Computed values

Task: estimate the r²SCAN result for Ca3Mg7Zn4 in C2/m.
Answer: calculated band-gap energy 0.00 eV

Q: What does r²SCAN give for Au5Sb in Cmmm?
A: The formation enthalpy is 0.09 eV per atom.